Crystal  Symmetry  Functional  Bulk modulus B [GPa]
K2SiCl6  Fm-3m  N12  13
RbAlC₂O₆  R3̄, No. 148  hybrid DFT (HSE06)  64
YMg₂SbO₆  R3, No. 146  DFT (PBEsol)  144
LaYNb₄Ru₆  I4/mmm, No. 139  MACE-MPA-0 (machine-learned potential)  150